First-principles data

When MnPd4H [Amm2, no. 38] is calculated with r2SCAN meta-GGA, the maximum local magnetic moment is 4.31 Bohr magnetons, the magnetization is 0.74 T, the absolute value of the spin polarization at E_F is 28 % and the energy of the lowest non-ferromagnetic order relative to the ferromagnetic state is 12 meV per magnetic atom.

When Zr4V3CrAs4 [P4/mmm, no. 123] is calculated with r2SCAN meta-GGA, the maximum local magnetic moment is 2.98 Bohr magnetons, the magnetization is 0.00 T, the absolute value of the spin polarization at E_F is 0.00 % and the energy of the lowest non-ferromagnetic order relative to the ferromagnetic state is -107 meV per magnetic atom.

We ran HSE06 hybrid DFT on Ni2O(SO4) [I41/amd] (remark: the magnetic order is undecided) and found that its maximum local magnetic moment is 1.71 Bohr magnetons, its magnetization is 0.00 T and its energy of the lowest non-ferromagnetic order relative to the ferromagnetic state is -1 meV per magnetic atom.

When V2NF3 [P4/mmm, no. 123] is calculated with r2SCAN+U, the maximum local magnetic moment is 1.52 Bohr magnetons, the magnetization is 0.00 T and the energy of the lowest non-ferromagnetic order relative to the ferromagnetic state is -101 meV per magnetic atom.

We ran r2SCAN meta-GGA on VCoSi [Pnma, no. 62] and found that its maximum local magnetic moment is 1.05 Bohr magnetons, its magnetization is 0.00 T and its energy of the lowest non-ferromagnetic order relative to the ferromagnetic state is -29 meV per magnetic atom.

When AlRuVO5 [Cc, no. 9] is calculated with r2SCAN+U, the maximum local magnetic moment is 0.91 Bohr magnetons, the magnetization is 0.00 T and the energy of the lowest non-ferromagnetic order relative to the ferromagnetic state is -22 meV per magnetic atom.

When CrVSiO4F [C2/c, no. 15] is calculated with r2SCAN meta-GGA, the maximum local magnetic moment is 2.64 Bohr magnetons, the magnetization is 0.10 T, the absolute value of the spin polarization at E_F is 59 % and the energy of the lowest non-ferromagnetic order relative to the ferromagnetic state is -113 meV per magnetic atom.

When KCu2Ni2S3 [Pmm2, no. 25] is calculated with r2SCAN meta-GGA (remark: the magnetic order is undecided), the maximum local magnetic moment is 0.92 Bohr magnetons, the magnetization is 0.21 T and the absolute value of the spin polarization at E_F is 24 %.